Simulation summary

According to r2SCAN+rVV10, a C atom (in C11H10Co2O5; bonded to O and Co; one of 5 alike) of the adsorbed product of the step CCTBA → CO* + C11H10Co2O5* (CCTBA dissociates at its Co-C bond) on bare Al(111) slab (adsorption density 0.91 nm⁻²) (remark: the product may have lower forms) has a r(C-O) of 1.15 Å, a r(C-Co) of 1.77 Å and a height z (z = 0 at the top heavy atom of the adsorbate-free surface) of 3.1 Å. According to HSE06 at r2SCAN's lattice, a pair made of a titanium-for-indium substitution and a carbon-for-oxygen substitution in c-In2O3 (defect charge +1, C1 point symmetry) has a C–O bond length at the defect of 1.487 Å. According to r2SCAN+rVV10, a C atom (bonded to O, and to Al of the surface) of intact adsorbed CO on bare amorphous Al2O3 (coverage 0.90 per nm²) (remark: one small patch, and a learned potential made the glass) has a r(C-O) of 1.12 Å, a C–Al bond length to the surface of 2.14 Å and a height z (z = 0 at the top heavy atom of the adsorbate-free surface) of 1.6 Å. At the r2SCAN+rVV10 level, a C atom (in C6H5CoO; bonded to O and Co, and to 3 Ni of the surface) of the adsorbed product of the step CoCp(CO)2 → Co(C5H5)(CO)* + CO* on bare Ni(111) slab (adsorption density 1.20 nm⁻²) (remark: the product may have lower forms) shows a r(C-O) of 1.23 Å, a r(C-Co) of 1.79 Å, a d_min(C_ads–Ni_surf) of 1.98 Å, a longest C–Ni bond length to the surface of 2.17 Å and a height z (z = 0 at the top heavy atom of the adsorbate-free surface) of 1.5 Å. According to RPBE at r2SCAN's lattice, a pair made of an oxygen vacancy and a carbon-for-oxygen substitution in ordered Hf0.5Zr0.5O2 (Pc) (polar orthorhombic phase, alternating Hf and Zr (001) planes, +2 charge state, 3-fold coordinated O site, C1 symmetry) has a C–O bond length at the defect of 1.573 Å.